When Be on Si's site next to Cl on C's site in 4H-SiC (P63mc) (4H polytype, charge 0, spin 1/2, on the hexagonal site of C and the quasi-cubic site of Si, about C1 symmetry) is calculated with DD-PBE0 on HSE06 geometries, the spin population summed over all Be atoms is 0.00 electrons, the spin population summed over all C atoms is 0.28 electrons, the spin population summed over all Cl atoms is 0.02 electrons and the spin population summed over all Si atoms is 0.70 electrons.
When a pair made of P substituting for N and Be substituting for Ga in wurtzite gallium(III) nitride (P63mc, #186) (q = 0, S = 1/2, approximate Cs symmetry) is calculated with DD-PBE0 on HSE06 geometries, the spin population summed over all Be atoms is 0.07 electrons, the spin population summed over all Ga atoms is 0.06 electrons, the spin population summed over all N atoms is 0.42 electrons and the spin population summed over all P atoms is 0.46 electrons.